Calculations on Sc6Mg2N (Fm-3m) with r²SCAN yield an energy of formation of -0.48 eV per atom.
With isotropic Eliashberg theory in r2SCAN, we obtain for C16 Zr2Ni (spin-orbit: if heavy) a superconducting temperature by isotropic Eliashberg theory of 4.8 K. Measurements on Zr2Ni (I4/mcm) find a superconducting temperature of 1.52 K.